[r2SCAN+SOC] Ca3ZnAl3Ge2 in P31m, As substituting for Ge (As_Ge), sublattice concentration 1/6 (remark: doubtful: it includes the strain energy of another functional's geometry): substitution energy = -0.8 eV
[PET-OMat-S+D3(BJ) (machine-learned potential)] ZrCl2I2 in C2/c: enthalpy of formation = -1.7 eV atom⁻¹
[SevenNet-0+D3(BJ) (machine-learned potential)] MgAl4O7 in C2/c, neutral Mg vacancy, 48-atom cell, from the pure elements: formation energy E_f = 9.4 eV
[rVV10] MgV2O2F8 in C2/m (remark: without LO-TO splitting): highest phonon wavenumber at q = 0 (without LO–TO splitting) = 1073 cm⁻¹
[DFT (PBEsol)] LiFeAs2O7 in C2, Bi substituting for As, 1 in 6: net spin magnetic moment per cell = 15 μB, largest atomic spin magnetic moment = 3.967 μB
[DFT (PBEsol)] CdZn2Se3(11-20) slab in P3m1, film thickness 6.1 Å: surface energy σ = 0.4 J m-2
[hybrid DFT (HSE06)] La3Pd4Ge4 in C2/m, Si substituting for Ge (Si_Ge) (5-fold site), sublattice concentration 1/12: substitution energy = -0.2 eV
[DFT (r2SCAN)] ordered Sn0.4Ge0.6Se0.4Te0.6 in R3m: directionally averaged hole effective mass (harmonic mean) = 0.344 m_0
[DFT (r2SCAN)] ilmenite-type NiTiO3, Fe substituting for Ti (Fe_Ti), sublattice concentration 1/8 (remark: not the ground state; doubtful): substitution energy = 6.3 eV
[DFT (PBEsol)] ordered Mg2PtIn0.5Al0.5(11-20) slab in P-6m2, film thickness 9.0 Å: electron work function = 4.2 eV
[DD-r2SCANH] ScIn3Ga2N6 in P3m1: theoretical largest energy gap near the Fermi level = 1.997 eV, theoretical HOMO-LUMO gap = 1.997 eV
[r2SCAN+SOC] Hf5N4(001) slab in I4/m, film thickness 9.1 Å: DOS within ~0.2 eV of EF = 0.385 states/eV per atom
[r2SCAN+D3(BJ)-ATM] BaLa2Pt in R-3m: DOS within ~0.4 eV of EF = 1.447 states/eV per atom
[hybrid DFT (HSE06)] Ni3Cu7 in C2/m, (100) surface, 12.4 Å film (remark: doubtful: it includes the strain energy of another functional's geometry): surface energy σ = 1.9 J m-2
[DFT (PBEsol)] BiSb3Te6 in C2, Br substituting for Te (Br_Te) (site 3 of 6), sublattice concentration 1/18: cell parameter a = 6.916 Å, lattice parameter b = 23.81 Å, c = 4.137 Å, mean distance between the dopant and its 6 nearest neighbours = 3.246 Å, relative variation of the volume per atom = -1.746 %
[hybrid DFT (HSE06)] W2Mo in I4/mmm, (100) surface, 11.0 Å film: theoretical bandgap energy = 0.0 eV
[DFT (PBEsol)] PdF3 in R-3c, neutral Pd vacancy (V_Pd), 32-atom simulation cell, Pd-rich chemical potentials: formation energy E_f = 3.4 eV
[DFT (r2SCAN)] Rb2MnHgCl6 in R-3, neutral Cl vacancy (V_Cl), calculated in a cell of 30 atoms (remark: not the ground state): average outward movement of the atoms coordinating the defect site = -0.979 Å, maximum host-atom displacement = 1.949 Å
[HSE12] CaNbBi2O8 in Cmmm, (010) surface, 10.7 Å film: theoretical bandgap energy = 0.0 eV
[SevenNet-0 (machine-learned potential)] LaCoAl(010) slab in C2/m, film thickness 6.6 Å: surface energy σ = 1.3 J m-2
[DFT (r2SCAN)] CaIrGa4(001) slab in Pmma, film thickness 20.7 Å: theoretical bandgap energy = 0.0 eV
[DFT (PBEsol)] SrSnS2 in P21/m (remark: without LO-TO splitting): highest phonon wavenumber at q = 0 (without LO–TO splitting) = 239 cm⁻¹
[DFT (r2SCAN)] Ba2Sr2P2O(100) slab in I4/mmm, film thickness 9.6 Å: surface energy σ = 0.7 J m-2
[DFT (LDA)] BaRu2BP in I4mm, neutral Ba vacancy, 25-atom cell (remark: doubtful: the average over energy may be far from the value at the Fermi level itself, and can even change the other way): DOS within ~0.4 eV of EF = 0.467 states/eV per atom